crystal	space group	method	remark	formation energy [eV per atom]
MnSb2Ti	P-3m1	r2SCAN meta-GGA	-	-0.4
Cu4Hf3Nb	P4/mmm	r2SCAN meta-GGA	doubtful	0.0